Computed values

DFT-r2SCAN run on Ni2SnSb in P-6m2, no. 187 finished: lattice parameter along the a axis = 3.938 angstrom, cell parameter along the c axis = 5.061 angstrom, volumetric mass density = 8.742 g/cm³, average nearest-neighbor distance = 2.552 angstrom
DFT-PBEsol run on YLu2TaO7 in Cmcm, no. 63 finished: Debye temperature derived from elastic moduli = 476.2 K